Calculations on Co on Mg's site in Mg2ZnP2 [P3m1] (site 1a at 0 0 0, in the growth that favours it most) with r2SCAN with HSE06 band edges (remark: further charges may be stable) yield a formation energy with Fermi level at valence band top (charge +3) of 1.01 eV, a formation energy with Fermi level at valence band top (charge +2) of 0.84 eV, a formation energy with Fermi level at valence band top (charge +1) of 0.96 eV, a formation energy with Fermi level at valence band top (charge 0) of 1.07 eV, a formation energy with Fermi level at valence band top (charge -1) of 2.19 eV and a formation energy with Fermi level at valence band top (charge -2) of 4.18 eV.

Calculations on tellurium-site fluorine (F_{Te}) in InTe [R-3m, no. 166] (Δμ at the growth limit of lowest defect ΔH_f) with r2SCAN+rVV10 with HSE06 band edges yield a formation energy with Fermi level at valence band top (charge +1) of 1.08 eV, a formation energy with Fermi level at valence band top (charge 0) of 1.47 eV and a formation energy with Fermi level at valence band top (charge -1) of 1.63 eV.

With r2SCAN with HSE06 band edges, we obtain for arsenic-site oxygen (O_{As}) in ordered GaAs0.25P0.75 [P-43m, no. 215] (Δμ at the growth limit of lowest defect ΔH_f) (remark: further charges may be stable) a formation energy with Fermi level at valence band top (charge +1) of 1.15 eV, a formation energy with Fermi level at valence band top (charge 0) of 2.47 eV, a formation energy with Fermi level at valence band top (charge -1) of 3.73 eV, a formation energy with Fermi level at valence band top (charge -2) of 6.17 eV and a formation energy with Fermi level at valence band top (charge -3) of 8.58 eV.

Calculations on Mg on Ga's site in SrGa2Si2O8 [P21/c] (site 4e at 0.43 0.07 0.73, in the growth that favours it most) with r2SCAN with HSE06 band edges yield a formation energy with Fermi level at valence band top (charge 0) of 1.57 eV and a formation energy with Fermi level at valence band top (charge -1) of 3.73 eV.